Calculated properties

| Crystal | Space group | Functional | Logarithmic volume derivative of the magnetic moment | K [GPa] |
|---|---|---|---|---|
| Mn3VS8 | P63mc | r2SCAN | 0.80 | 62.5 |